crystal, symmetry, functional, bulk modulus B0 [GPa]
orthorhombic Cl2 I2 Nb1, "Immm, no. 71", PET-OMat-S+D3(BJ) (machine-learned potential), 17